First-principles data

With HSE06, we obtain for cubic scandium fluoride a net magnetic moment μ of 0.00 Bohr magnetons per atom.
With r2SCAN, we obtain for MnLi₁₅O₈ in Pmm2 a net magnetic moment μ of 0.08 Bohr magnetons per atom.
Calculations on Cs2CaAt2I2 in I4/mmm with r²SCAN+rVV10 yield a net magnetic moment μ of 0.00 Bohr magnetons per atom.
Calculations on CaLa2Pd2 in R-3 with r2SCAN yield a net magnetic moment μ of 0.00 Bohr magnetons per atom.
Calculations on Cu₂Ni₃ in R3̄m with r2SCAN (remark: the magnetic order is undecided) yield a net magnetic moment μ of 0.00 Bohr magnetons per atom.
With r2SCAN, we obtain for Zr8Ga3C6 in P2/m a net magnetic moment μ of 0.00 Bohr magnetons per atom.
With HSE06, we obtain for strontium sulfate in Cmcm a net magnetic moment μ of 0.00 Bohr magnetons per atom.
Calculations on Ir₂YO₆ in P3̄1m with HSE06 (remark: the magnetic order is undecided) yield a net magnetic moment μ of 0.00 Bohr magnetons per atom.
With HSE06, we obtain for ThCo₂La₂SrO₈ in P4/nbm a net magnetic moment μ of 0.00 Bohr magnetons per atom.
With PBEsol, we obtain for Ta₈Ir₈Sr₃Ba₁₂KO₄₈ in F4̄3m a net magnetic moment μ of 0.00 Bohr magnetons per atom.
With r2SCAN, we obtain for Pt3GaGe5 in Imm2 a net magnetic moment μ of 0.00 Bohr magnetons per atom.
Calculations on W₈Ti₂CsSi₂₀N₄₀ in Pm with r2SCAN yield a net magnetic moment μ of 0.00 Bohr magnetons per atom.
Calculations on AcGe₂ in P4₃32 with r2SCAN yield a net magnetic moment μ of 0.00 Bohr magnetons per atom.
Calculations on MgPoF₆ in R3̄ with r2SCAN yield a net magnetic moment μ of 0.00 Bohr magnetons per atom.
Calculations on LaCaSi₂ in Amm2 with r2SCAN yield a net magnetic moment μ of 0.00 Bohr magnetons per atom.
Calculations on Pt₄K₂H in R3m with r2SCAN yield a net magnetic moment μ of 0.00 Bohr magnetons per atom.